First-principles data

[r2SCAN+rVV10] vanadium atom replacing one tungsten atom in a freestanding 2H-phase WS₂ monolayer biaxially stretched by 4% (remark: a lower bound, as the guest's own compounds aren't counted; not checked against measurements): formation energy when neutral (W-rich, with V from bcc V) = -0.35 eV, formation energy when neutral (S-rich, with V from bcc V) = -2.74 eV
[r2SCAN+rVV10] interstitial Ni inside the layer in free-standing monolayer 2H-WSe2 (remark: the same atoms are lower as another defect; not checked against measurements): formation energy when neutral (from fcc Ni) = 2.38 eV